Within r2SCAN meta-GGA, a Ti$_{4}$C$_{3}$S(0001) slab in P6$_{3}$/mmc, No. 194 is found to have a surface energy per unit area of 1.50 J m⁻².